Task: estimate the r²SCAN result for Rh5Ir3O12 [R3].
Answer: net spin moment 0.00 μB per atom

Task: estimate the r²SCAN result for Cu14CoGa5S20 [#82] (remark: the magnetic order is undecided).
Answer: net spin moment 0.05 μB per atom

Task: estimate the r²SCAN+rVV10 result for Cd4TeSe3 [P-43m].
Answer: net spin moment 0.00 μB per atom

Q: What does r²SCAN give for Li2Zr7S9 [#164]?
A: The net spin moment is 0.00 μB per atom.

Task: estimate the r²SCAN result for FeNi2Pd [P4/mmm].
Answer: net spin moment 1.29 μB per atom

Task: estimate the r²SCAN+rVV10 result for C2F6 [R-3].
Answer: net spin moment 0.00 μB per atom

Q: What does r²SCAN give for Ag2BeGeS4 [#82]?
A: The net spin moment is 0.00 μB per atom.

Q: What does HSE06 give for NaLuMg6S8 [#164]?
A: The net spin moment is 0.00 μB per atom.

Q: What does r²SCAN give for Hf2IrAl3 [#11]?
A: The net spin moment is 0.00 μB per atom.

Q: What does r²SCAN give for PaN [Fm-3m]?
A: The net spin moment is 0.00 μB per atom.

Task: estimate the r²SCAN+U result for MoO3 (molybdic anhydride) [#173].
Answer: net spin moment 0.00 μB per atom

Q: What does r²SCAN give for Sc4TiN4 [I4/m]?
A: The net spin moment is 0.00 μB per atom.

Task: estimate the r²SCAN result for AcGaO3 [#167].
Answer: net spin moment 0.00 μB per atom

Task: estimate the r²SCAN result for TiPd5Au2 [P4/mmm].
Answer: net spin moment 0.00 μB per atom

Task: estimate the r²SCAN result for AuSiP [R3m].
Answer: net spin moment 0.00 μB per atom

Task: estimate the r²SCAN+U result for VOF (vanadium(III) oxyfluoride) [#87].
Answer: net spin moment 0.67 μB per atom

Task: estimate the r²SCAN result for LaAsO [#63].
Answer: net spin moment 0.00 μB per atom

Q: What does r²SCAN give for Ag2CdGeS4 [#111]?
A: The net spin moment is 0.00 μB per atom.

Q: What does r²SCAN+rVV10 give for TlCu3In6GeTe13 [#146]?
A: The net spin moment is 0.00 μB per atom.

Q: What does r²SCAN+rVV10 give for BiNOF6 [Pa-3]?
A: The net spin moment is 0.00 μB per atom.

Task: estimate the r²SCAN+U result for Ag2BiNi2V2O8(AsO4) [C2/c] (remark: the magnetic order is undecided).
Answer: net spin moment 0.20 μB per atom

Task: estimate the r²SCAN result for Sr6MgAl6HfO18 [R-3].
Answer: net spin moment 0.00 μB per atom

Task: estimate the r²SCAN+rVV10 result for PbGe3Te4 [#160].
Answer: net spin moment 0.00 μB per atom

Task: estimate the r²SCAN result for TaReB [#51].
Answer: net spin moment 0.00 μB per atom